r2SCAN meta-GGA gives Pt5In2Al [#55] a shear modulus of 39.6 GPa and a Young's modulus of 111 GPa.
r2SCAN meta-GGA predicts that Ra2HCl2F [#129] has a volume of 25.5 Å³ per atom.
r2SCAN meta-GGA predicts that the ordered AgGa0.5Al0.5S2(102) surface [#82] has a surface energy of 0.57 J/m².
r2SCAN meta-GGA gives CaTi2O4 [#63] an energy of formation of -3.23 eV per atom.
revTPSS gives YPtSb [F-43m] a density of 9.51 g/cm³.
r2SCAN+rVV10 predicts that Sc6SbSe5 [#12] has an energy of formation of -1.71 eV per atom.
GGA-PBEsol gives the A15 Ti3Au(321) surface a work function of 3.73 eV.
r2SCAN+DMFT at 600 K with a fixed double counting, paramagnetic gives Fe7Ge [#166] (double counting: fixed, bands: r2scan, kelvin: 600) a paramagnet's gap by DMFT of 0.0 eV, a paramagnet's largest lasting local moment along one axis by DMFT of 2.23 μB and a largest instantaneous local moment along one axis by DMFT of 2.55 μB.